We ran ωB97M-V//ωB97X-D3(BJ) on gaseous RuFCl3⁻ (anion of: trichlorofluororuthenium) and found that its spin degeneracy of the electronic ground state is 4.

We ran HSE06//r2SCAN+rVV10 on fluorinated monoclinic HfO2(001), with 7.6 bridging F per nm², after adsorbing 3.8 HF per nm² (1.05 nm² cell) (remark: the starting surface has a lower form) and found that its HOMO level of the slab relative to vacuum is -9.11 eV and its conduction band minimum of the slab relative to vacuum is -3.23 eV.

We ran DFT-PBEsol on Ga on Al's site in zinc-blende AlAs [F-43m] (neutral) and found that its on-site IFC of Ga (isotropic) is 9.0 eV/Å².

When H loss from CH2N* to give HCN* and H* on the N-terminated (10-11) facet of epsilon-TaN is calculated with optB88-vdW//rev-vdW-DF2 (remark: the same calculation in rev-vdW-DF2 missed its lab check), the activation energy from the adsorbed reactant is 0.60 eV.